Simulation summary

Fe9PtNi2 (P4/mmm), at 15 GPa; WC; net magnetic moment: 1.92 μB/atom
RuCo7 (No. 35); DFT (PBE) (remark: doubtful); net magnetic moment: 1.41 μB/atom